Calculated properties

HISS run on an O vacancy near the interface of Al2O3 on In-terminated InP(001), 0.7 Å into the amorphous Al2O3 from interface 2, the lower cation-terminated (001) face of InP against Al2O3, at a site bonded to 2 Al + 1 In (remark: one site in one model; a metastable level in HSE06; a lower structure may be missing; the same calculation in HSE06 missed its lab check) finished: transition level above valence band of InP (+2/+1) = 0.72 eV